{"formula": "AgOCN", "sg": "P21/m", "case": "(10-1) surface, ending in O over C", "xc": "r²SCAN+rVV10", "outward relaxation of surface O atoms relative to the slab center [Å]": 0.04}
{"formula": "BaHfSi3O9", "sg": "P-6c2", "case": "(0001) surface, ending in half a plane of BaHf over 3 O", "xc": "r2SCAN", "outward relaxation of surface Ba atoms relative to the slab center [Å]": 0.00, "outward relaxation of surface Hf atoms relative to the slab center [Å]": -0.47}
{"formula": "CoAl6", "sg": "Cmcm", "case": "(001) surface, ending in half a plane of Al over Al", "xc": "r2SCAN", "outward relaxation of surface Al atoms relative to the slab center [Å]": -0.01}
{"formula": "TaCoB2", "sg": "Pnma", "case": "(001) surface, B-terminated, with Ta beneath", "xc": "r2SCAN", "outward relaxation of surface B atoms relative to the slab center [Å]": -0.10}
{"formula": "C6H8Ag2N4O6S", "sg": "P-1", "case": "(1-11) surface, terminated by Ag (out of AgC2HSO), with HN (out of HNO), O, CN, O (out of HNO), C2HSO (out of AgC2HSO) and 2 H beneath", "xc": "r²SCAN+rVV10", "outward relaxation of surface Ag atoms relative to the slab center [Å]": -0.40}
{"formula": "Sr5Zr3F22", "sg": "P21212", "case": "(011) surface, F-terminated, with 2 F, F and F beneath", "xc": "r2SCAN", "outward relaxation of surface F atoms relative to the slab center [Å]": -0.45}
{"formula": "Zr2Ni7", "sg": "C2/m", "case": "(110) surface, terminated by a half layer of Ni, with Zr, Ni and Ni beneath", "xc": "r2SCAN", "outward relaxation of surface Ni atoms relative to the slab center [Å]": -0.05}
{"formula": "Ag6BiF12", "sg": "P-1", "case": "(001) surface, F-terminated, with Ag and F beneath", "xc": "r2SCAN", "outward relaxation of surface F atoms relative to the slab center [Å]": -0.89}
{"formula": "NaCl-type thorium monoantimonide", "case": "(111) surface, terminated by a half layer of Sb, with Th beneath", "xc": "r²SCAN+rVV10", "outward relaxation of surface Sb atoms relative to the slab center [Å]": -0.07}
{"formula": "CaTi4(PO4)6 (calcium titanium phosphate)", "sg": "R-3", "case": "(10-14) surface, O-terminated, with Ti2O3, O and PO beneath", "xc": "r2SCAN", "outward relaxation of surface O atoms relative to the slab center [Å]": 0.00}
{"formula": "MgCuAs", "sg": "P4/nmm", "case": "(100) surface, MgCuAs-terminated, with MgCuAs beneath", "xc": "r2SCAN", "outward relaxation of surface Mg atoms relative to the slab center [Å]": -0.18, "outward relaxation of surface Cu atoms relative to the slab center [Å]": -0.23, "outward relaxation of surface As atoms relative to the slab center [Å]": 0.12}
{"formula": "TiTaN", "sg": "Pnma", "case": "(110) surface, Ta-terminated, with TiN beneath", "xc": "r2SCAN", "outward relaxation of surface Ta atoms relative to the slab center [Å]": -0.10}
{"formula": "Lu2Si2O7 (lutetium disilicate)", "sg": "P43212", "case": "(001) surface, terminated by a half layer of Lu2Si2O2, with O, O, O, O, O, Lu2Si2O2, O, O, O, O, O, Lu2Si2O2, O, O, O, O, O and Lu2Si2O2 beneath", "xc": "r2SCAN", "outward relaxation of surface Si atoms relative to the slab center [Å]": -0.73, "outward relaxation of surface O atoms relative to the slab center [Å]": 0.23, "outward relaxation of surface Lu atoms relative to the slab center [Å]": -0.46}
{"formula": "M-type lutetium orthotantalate", "sg": "C2/c", "case": "(010) surface, terminated by 2 O, with Lu beneath", "xc": "r2SCAN", "outward relaxation of surface O atoms relative to the slab center [Å]": -0.02}
{"formula": "LaGeS3", "sg": "P21/c", "case": "(010) surface, terminated by a half layer of S, with a half layer of S, La, Ge, S, S, Ge, La and 2 S beneath", "xc": "r2SCAN", "outward relaxation of surface S atoms relative to the slab center [Å]": 0.05}
{"formula": "NaDySe2", "sg": "R-3m", "case": "(10-14) surface, NaDySe2-terminated, with NaDySe2 beneath", "xc": "r²SCAN+rVV10", "outward relaxation of surface Se atoms relative to the slab center [Å]": 0.05, "outward relaxation of surface Dy atoms relative to the slab center [Å]": -0.19, "outward relaxation of surface Na atoms relative to the slab center [Å]": 0.02}
{"formula": "Mn3Co4Ga", "sg": "I4/mmm", "case": "(101) surface, terminated by a half layer of Ga, with Co beneath", "xc": "r2SCAN", "outward relaxation of surface Ga atoms relative to the slab center [Å]": -0.07}
{"formula": "Cr2(SO4)3", "sg": "R-3", "case": "(10-14) surface, ending in O over CrO2", "xc": "r²SCAN+U", "outward relaxation of surface O atoms relative to the slab center [Å]": 0.04}
{"formula": "EuAuAs", "sg": "P63/mmc", "case": "(10-10) surface, ending in half a plane of Eu over AuAs", "xc": "r2SCAN", "outward relaxation of surface Eu atoms relative to the slab center [Å]": -0.39}
{"formula": "NbO2 (niobium(IV) oxide)", "sg": "P21/c", "case": "(100) surface, O-terminated, with Nb beneath", "xc": "r2SCAN", "outward relaxation of surface O atoms relative to the slab center [Å]": -0.11}
{"formula": "ZrTi2C2", "sg": "R-3m", "case": "(0001) surface, Ti-terminated, with C beneath", "xc": "r2SCAN", "outward relaxation of surface Ti atoms relative to the slab center [Å]": -0.05}
{"formula": "Ni(O2)2F2", "sg": "Pca21", "case": "(110) surface, O-terminated, with O and O beneath", "xc": "r²SCAN+rVV10", "outward relaxation of surface O atoms relative to the slab center [Å]": 0.01}
{"formula": "In2Nb3F9", "sg": "C2/m", "case": "(001) surface, terminated by 2 In, with 5 F beneath", "xc": "r2SCAN", "outward relaxation of surface In atoms relative to the slab center [Å]": -0.22}
{"formula": "Y2CoRu3", "sg": "R-3m", "case": "(0001) surface, terminated by a half layer of Co, with Y beneath", "xc": "r2SCAN", "outward relaxation of surface Co atoms relative to the slab center [Å]": -0.27}
{"formula": "MnGa3", "sg": "P42/mnm", "case": "(111) surface, terminated by a half layer of Ga, with Ga beneath", "xc": "r2SCAN", "outward relaxation of surface Ga atoms relative to the slab center [Å]": -0.08}
{"formula": "Cs3W2Cl9", "sg": "P63/mmc", "case": "(10-11) surface, ending in Cl over Cs", "xc": "r²SCAN+U+rVV10", "outward relaxation of surface Cl atoms relative to the slab center [Å]": -0.03}
{"formula": "TmZnSn2", "sg": "P4/nmm", "case": "(112) surface, ending in Sn over Tm2Zn2Sn2", "xc": "r2SCAN", "outward relaxation of surface Sn atoms relative to the slab center [Å]": 0.12}
{"formula": "WMo2", "sg": "Fmmm", "case": "(010) surface, WMo2-terminated, with WMo2 beneath", "xc": "r2SCAN", "outward relaxation of surface W atoms relative to the slab center [Å]": -0.08, "outward relaxation of surface Mo atoms relative to the slab center [Å]": -0.09}
{"formula": "SrAu2Ga2", "sg": "P4/nmm", "case": "(100) surface, ending in SrAu2Ga2 over SrAu2Ga2", "xc": "r2SCAN", "outward relaxation of surface Sr atoms relative to the slab center [Å]": -0.08, "outward relaxation of surface Au atoms relative to the slab center [Å]": -0.13}
{"formula": "Sc5SbS4", "sg": "Immm", "case": "(010) surface, Sc5SbS4-terminated, with Sc5SbS4 beneath", "xc": "r2SCAN", "outward relaxation of surface Sb atoms relative to the slab center [Å]": 0.38}
{"formula": "HoPtIn", "sg": "P-62m", "case": "(10-10) surface, ending in Ho over Pt", "xc": "r2SCAN", "outward relaxation of surface Ho atoms relative to the slab center [Å]": -0.26}
{"formula": "Cu4P3Se4", "sg": "P-1", "case": "(100) surface, Cu-terminated, with P beneath", "xc": "r2SCAN", "outward relaxation of surface Cu atoms relative to the slab center [Å]": -1.01}